First-principles data

[PBEsol + defect scattering theory] titanium disilicide (TiSi₂) in Cmcm, Ni substituting for Si, Si site, Wyckoff 4c, nearest neighbor Si, dNN = 2.51 Å (remark: not checked against measurements): direction-averaged residual resistivity per atomic percent in the dilute limit = 42.5 μΩ cm per at.%